Simulation summary

Calculations on Fe5IrSi2 (space group P-4m2, no. 115) with r2SCAN with spin–orbit coupling yield a magnetic anisotropy constant of -0.18 MJ/m³ and a magnetic anisotropy energy of -0.021 meV per magnetic atom.

With r2SCAN with spin–orbit coupling, we obtain for VBe12 (space group I4/mmm, no. 139) a magnetic anisotropy constant of 0.022 MJ/m³ and a magnetic anisotropy energy of 0.015 meV per magnetic atom.

With HSE06 with spin–orbit coupling, we obtain for conduction electrons in Ba(SCN)Cl (space group P21/m, no. 11) a highest power factor over relaxation time (600 K) of 24 ×10¹⁰ W/(m K² s) and a highest power factor over relaxation time (900 K) of 31 ×10¹⁰ W/(m K² s).

With r²SCAN, we obtain for SrAuSi2 (space group P21/m, no. 11) a quadrupole coupling size (Au) of 210 MHz and a highest NQR line (Au) of 114 MHz.

Calculations on C36H16N4O2 (space group P-1, no. 2) with r2SCAN+rVV10 shifted to the HSE06 gap yield a refractive index at 589 nm of 1.36.

Calculations on Hf2FeAu (space group P4/mmm, no. 123) with r²SCAN yield a fastest magnon speed of 40 km/s and a slowest magnon speed of 33 km/s.

Calculations on O on N's site in PtN2 (space group Pa-3) with HSE yield a transition level above valence band (+1/0) of 1.55 eV and a transition level below conduction band (+1/0) of 0.90 eV.

With r2SCAN+U shifted to the HSE06 gap, we obtain for Ag5Cr2F12 (space group C2/m) a refractive index at 589 nm of 1.81.

Calculations on RhCu6Au2 (space group Amm2, no. 38) with r2SCAN with spin–orbit coupling yield a magnetic anisotropy constant of 0.026 MJ/m³ and a magnetic anisotropy energy of 0.020 meV per magnetic atom.

Calculations on Pnma Cd2GeAs4(100) on Fm-3m CaF2(111) with r2SCAN+rVV10 with HSE06 band edges yield a valence offset (film less substrate) of 4.62 eV and a conduction offset (film less substrate) of -4.14 eV.

With r2SCAN with HSE06 band edges, we obtain for a Ti_Ta center in M'-type LuTaO4 a relaxation energy (electron capture at charge 0) of 1.17 eV.

Calculations on MnV4O12 (space group C2, no. 5) (for T = 300 K) with r2SCAN+U yield a lattice thermal conductivity within one 100 nm grain (a) of 1.2 W/(m K) and a lattice thermal conductivity within one 100 nm grain (c) of 1.7 W/(m K).

With r²SCAN, we obtain for the 193Ir Mössbauer spectrum of V5Mo2Ir (space group I4/mmm, no. 139) a quadrupole splitting (Ir) of -0.06 mm/s, a field gradient Vzz (Ir) of -0.36 ×10²¹ V/m² and a field gradient's asymmetry (Ir) of 0.00.

With r²SCAN, we obtain for Pt3IrO8 (space group P63mc, no. 186) a computed band gap with spin-orbit coupling of 0.31 eV.

With r²SCAN, we obtain for La3Mg3Pt2Cu (space group P-62m) a field gradient's asymmetry (La) of 0.15.

With r2SCAN with HSE06 band edges, we obtain for an As_Si center in Ag4SiO4 (space group P42/n, no. 86) (in equilibrium with the competing phases the host would decompose into) a formation energy with Fermi level in mid gap of 0.61 eV.